First-principles data

1. monoclinic ZrO2 (P21/c), Cu on Zr's site, charge 0, spin 1/2, about C1 symmetry, nucleus: Zr with 7 O at 2.04 to 2.27 Å, 4.74 Å from the atom with the most spin: DD-PBE0 on HSE06 geometries (remark: not checked against measurements) ⁹¹Zr quadrupole coupling constant CQ -38.8 MHz